Computed values

Co4MnTi3 (R-3m)
functional: r²SCAN
reflectivity at 450 nm: 56 %
reflectivity at 550 nm: 54 %
reflectivity at 633 nm: 51 %
reflectivity at 650 nm: 50 %

Zn3Au2Ba3 (Cmcm)
functional: r²SCAN
reflectivity at 450 nm: 51 %
reflectivity at 550 nm: 61 %
reflectivity at 633 nm: 65 %
reflectivity at 650 nm: 66 %

TaNbRu (P3m1)
functional: r²SCAN
reflectivity at 450 nm: 63 %
reflectivity at 550 nm: 65 %
reflectivity at 633 nm: 66 %
reflectivity at 650 nm: 66 %

ZnNi2Nb (P4/mmm)
functional: r²SCAN
reflectivity at 450 nm: 44 %
reflectivity at 550 nm: 60 %
reflectivity at 633 nm: 64 %
reflectivity at 650 nm: 64 %